crystal  symmetry  system  method  remark  result
O-deficient orthorhombic Pca2_1 ZrO2 with uncompensated vacancies on 1.56% of the O sites  -  (111) film, in-plane strain 0% (biaxial), Zr32O63 cell, uniform P → −P via Pbcm, O ions crossing cation planes  r2SCAN+rVV10  not checked against measurements  energy barrier for polarization reversal 125.1 meV per formula unit; energy offset of the reversed-polarization state from the starting state, without dopant migration 0.1 meV per formula unit; spontaneous polarisation along c, taken as half the switched charge 65.4 μC cm⁻²; out-of-plane component of the spontaneous polarization (P_s) 38.2 μC cm⁻²
AlH2Cl adsorbed on Al-terminated D023-ZrAl3(110)  -  -  rev-vdW-DF2  this method missed its lab check  adsorption energy (negative values indicate binding) -2.14 eV; formation energy relative to Al(s), HCl(g) and H2(g) -2.32 eV
diamond cubic Si  -  Zn(Si)–C(i), spin magnetic moments of 0 and 1 μB in charge states 0 and -1, respectively, metastable in charge state -1  HISS  it has rearranged away from the named sites; the same atoms are lower as another defect; one charge would lose its carrier to a band; from an extrapolated curve; such barriers missed their lab check, and real ones can be far lower  Marcus barrier for electron capture in charge state 0 0.05 eV
adsorbed Au monomer at a type-B step (triangular microfacet) on Ag(111)  -  -  transition-state theory on PBEsol with r2SCAN+rVV10's prefactor  the same calculation in r2SCAN+rVV10 missed its lab check on barriers  k_hop,down per path (T = 25 °C) 250000 s⁻¹; k_hop,down per path (T = 100 °C) 5.6e+06 s⁻¹; k_hop,down per path (T = 250 °C) 1.9e+08 s⁻¹; k_hop,down per path (T = 400 °C) 1.4e+09 s⁻¹
Ga_As near the Al2O3/In0.5Ga0.5As(001) heterointerface on the cation-terminated face  -  at a depth of 0.7 Å in In0.5Ga0.5As from interface 2 with Al2O3, bottom In0.5Ga0.5As(001) face with cation termination, site with bonds to 2 Ga and 2 In  HSE06  one site in one model; one charge is only metastable; includes a wider rearrangement of the stack; the defect moves or rebonds away from this site; not converged with the cell's size; this method missed its lab check  (+2/+1) charge transition level above the VBM of In0.5Ga0.5As 0.64 eV; (+2/+1) charge transition level below the CBM of In0.5Ga0.5As -0.12 eV; thermodynamic charge-state transition energy (+2/+1) measured from the valence band top of amorphous Al2O3 2.57 eV; conduction band minimum of amorphous Al2O3 minus the (+2/+1) charge transition level 2.87 eV
zinc blende AlN with Be on 16.7% of the cation sites and Si on 16.7% of the cation sites  -  stress-free, one quasi-random Al32Be8Si8N48 cell  r2SCAN+rVV10  -  CN_eff(Al) 3.9; average length of bonds to Al 1.876 Å; CN_eff(Si) 3.9; average length of bonds to Si 1.762 Å; CN_eff(Be) 3.8; average length of bonds to Be 1.797 Å
subsurface N interstitial in RhAl(110) (Al/Rh termination)  -  least strongly bound atom of the N adlayer (5.3 nm⁻², 4 per cell), lowest-energy site at a depth of up to 2.15 Å, other adatoms remaining on the surface  BEEF-vdW on rescaled rev-vdW-DF2 geometries  the same calculation in rev-vdW-DF2 missed its lab check on pure metals; reference state: metastable, as a structure with two adatoms bonded lies lower  energy relative to adsorbed N 1.11 eV
MoSi2N4 homobilayer, layers parallel, sliding from AbBcBbA BcCaCcB into AbBcBbA CaAbAaC stacking  -  under -4% biaxial strain, stacking listed bottom to top, anions in uppercase  rev-vdW-DF2  not checked against measurements  strained lattice constant a (fixed at the isolated layer's value at this strain) 2.787 Å; change in the electrostatic potential step (top vacuum minus bottom vacuum) -170.5 mV; switchable 2D polarisation (half the magnitude of the change in vertical dipole per unit area) 0.755 pC/m; τ_max for interlayer sliding 382 MPa; 2D stiffness coefficient C11 of a single layer 674.5 N/m; 2D stiffness coefficient C12 of a single layer 230.2 N/m
the aqueous conversion of [Zr(C2H4NO2)(C2H5NO2)(OH)(H2O)3]²⁺ (pentagonal bipyramidal, singlet, ligand bound by 1 amine N and 2 carboxyl O, protonated at amine N) to [Zr(C2H5NO2)2(OH)2(H2O)2]²⁺ (pentagonal bipyramidal, singlet, ligand bound by 3 carboxyl O, protonated at amine N ×2)  -  balanced by liquid water; ligand, in any protonation state: glycinate  r2SCAN-D4/SMD//B3LYP-D4 with no outer waters  not checked against measurements  standard Gibbs energy difference (products − reactants) at 25 °C -7.3 kJ mol⁻¹
amorphous In-Zn oxide (In:Zn = 1:2)  -  In atom (with a share of the trapped electrons; neighbours O at 2.22, 2.23 and 2.26 Å; nearest metal Zn at 2.87 Å; 4.03 Å from the defect) at an O vacancy holding one H (charge -1; as H on metal; the missing O was bonded to 4 Zn; nearest metals Zn at 1.7 Å, Zn at 1.8 Å, Zn at 2.3 Å, Zn at 3.2 Å and Zn at 3.4 Å)  r2SCAN  a learned potential made the glass; it may ionize in a larger cell; metals trap two of the electrons, and in HSE06 such forms are almost never as stable as charge +1; includes a lasting rearrangement of the glass  number of s electrons gained within the atom's sphere on introducing the defect 0.32
As at the Σ5 symmetric tilt grain boundary with [001] tilt axis and (210) GB plane in bcc Mo  -  1 solute atom per 0.89 nm²  r2SCAN  this method missed its lab check  ΔE_seg for the most stable segregation site, bulk Mo substitutional reference (negative = attractive) -1.61 eV
Cu  Fm-3m  Ni-H pair (Ni on Cu's site and interstitial H), 108-site supercell, 3.14 Å apart, sharing 3 host neighbours, H beside 6 Cu  r2SCAN  -  shortest H-Cu interatomic distance 1.81 Å
amorphous Al2O3/amorphous InGa3Zn2O8 heterostructure  -  O atom (bonded to 3 Al at 1.80 to 2.01 Å; 5.1 Å from the defect's centre; 3.2 Å into the amorphous Al2O3 from the interface) at an O vacancy (charge +2; 1.2 Å into the amorphous Al2O3 from the interface) in a stack  HSE06 ΔSCF  atoms' shifts narrowly missed their lab check; one small model of the interface; includes a wider rearrangement of the stack; atoms move off their sites  ΔBE(O 1s) vs. the interior mean of defect-free amorphous Al2O3 0.46 eV
interstitial C defect in the near-interface region of a SiO2/4H-SiC(1-100) stack  -  in a-SiO2, 1.0 Å from interface 2, bonded to 1 C + 3 Si for q = +2 and 1 C + 2 Si for q = -2  HSE06  one site in one model; its depth differs with its charge  net spin magnetic moment in charge state +2 0.00 μ_B; shortest bond length of the C atom, to C, charge state +2 1.280 Å; net atomic charge on the C atom from IAO population analysis, charge state +2 -0.68 e
initially bare 4H-SiC(11-20), after adsorbing 3.7 O per nm²  -  reaction 1/2 O2(g) → O(surface), 1.07 nm² cell  RPBE//r2SCAN+rVV10  r2SCAN+rVV10 missed its lab check on metals; a lower structure may exist; a rebuilt layer, which a real surface needn't reach  avg. reaction energy, zero to current coverage -3.74 eV; mean reaction energy between 0.9 nm⁻² and this coverage -4.14 eV
Rh  Fm-3m  (5 3 -1) surface, off-cut from (110), not reconstructed  RPBE on rescaled PBEsol geometries  not checked against measurements  workfunction 4.45 eV